Calculations on EuAgSeF in P4/nmm (+3% uniaxial strain along [110], other dimensions held) with SOGGA yield a net magnetic moment of 1.74 μB/atom. Calculations on SnGeMnTe4 in Cm with r2SCAN+rVV10 yield a net magnetic moment of 0.57 μB/atom. With rMGGAC, we obtain for MnMgC2O6 in R-3 a net magnetic moment of 0.50 μB/atom. Calculations on Bi2CrAlO6 in R3 with DFT (r2SCAN) yield a net magnetic moment of 0.30 μB/atom. Calculations on SrTiF5 in C2/c (at 6 GPa) with DFT (LDA) yield a net magnetic moment of 0.14 μB/atom. With DFT (r2SCAN), we obtain for VW2S4 in C2/m a net magnetic moment of 0.43 μB/atom. With HLE17, we obtain for InCrO2 in R-3m (+1.5% biaxial strain in the (11-20) plane, other dimensions held) a net magnetic moment of 0.76 μB/atom. With DFT (LDA), we obtain for Sr2RuAlO6 in Fm-3m (remark: not the ground state) a net magnetic moment of 0.16 μB/atom.